Simulation summary

## Hf6Co5Ru in Immm
r2SCAN results
mean Bader basin volume (Hf): 13.9 Å³
mean Bader basin volume (Co): 17.6 Å³
mean Bader basin volume (Ru): 22.1 Å³